Computed values

Task: estimate the r2SCAN with HSE06 band edges result for Co3Mo on HfO2 (remark: a learned potential made the glass; doubtful).
Answer: E_F − E_v at the interface 3.688 eV